Calculated properties

At the DFT-PBEsol level, WMnCo2P2 (Pmn21) shows a longest distance from Co to its first shell of neighbours of 2.249 Å. According to DFT-r2SCAN, CoPtNi2Si4 (Pm) (-1.2% biaxial strain in the (001) plane) has a longest distance from Co to its first shell of neighbours of 2.821 Å and a strain normal to the (001) plane of 1.031 %.